{"formula": "amorphous Ga2O3", "case": "O atom (neighbours Ga at 1.92 Å (which has 4 O), Ga at 2.00 Å (4 O), Ga at 2.01 Å (5 O), Ga at 2.34 Å (5 O); 2.07 Å from the defect) at an O vacancy (charge +2; the missing O was bonded to 3 Ga; nearest metals Ga at 1.7 Å, Ga at 2.1 Å, Ga at 2.8 Å, Ga at 3.1 Å and Ga at 3.6 Å), 1 eV broadening, energy scale calibrated to ZnO's measured peak", "xc": "LAK with a full core hole on r2SCAN geometries", "remark": "such values missed their lab check; a learned potential made the glass; includes a lasting rearrangement of the glass", "oxygen K-edge XAS onset (0.25 Mb cross-section threshold) [eV]": 532.43, "spectral centroid E_c of the oxygen K-edge absorption in the range 528 to 548 eV [eV]": 538.28, "O K-edge XAS peak position (only peak) [eV]": 533.6}
{"formula": "amorphous In-Ga-Zn oxide (In:Ga:Zn = 1:3:6)", "case": "O atom (neighbours Zn at 1.95 Å (which has 4 O), In at 2.11 Å (6 O), In at 2.13 Å (5 O)), defect-free, quenched sample 7, 1 eV broadening, energy scale calibrated to ZnO's measured peak", "xc": "LAK with a full core hole on r2SCAN geometries", "remark": "such values missed their lab check; a learned potential made the glass", "oxygen K-edge XAS onset (0.25 Mb cross-section threshold) [eV]": 531.02, "spectral centroid E_c of the oxygen K-edge absorption in the range 528 to 548 eV [eV]": 538.19, "O K-edge XANES peak energy (peak 1 of 3) [eV]": 532.6, "photon energy of O K-edge absorption peak 2 of 3 [eV]": 537.7, "O K-edge XANES peak position (peak 3 of 3) [eV]": 543.5}